Computed values

Q: What does EAM (force field) give for PdPtNi3 (Pm)?
A: The polycrystalline shear modulus in the Voigt-Reuss-Hill approximation is 51.50 GPa, the E_VRH is 141.3 GPa, the highest Gamma-point phonon wavenumber of the calculated cell is 274.6 cm⁻¹, the energy of mixing ΔE_mix (reference states: Pt₂Ni₃ and Pd₂Ni₃, both in space group Pm) is 18.00 meV atom⁻¹, the Poisson's ratio (Voigt–Reuss–Hill average) is 0.372 and the longitudinal sound velocity v_l (polycrystalline) is 4.450 km/s.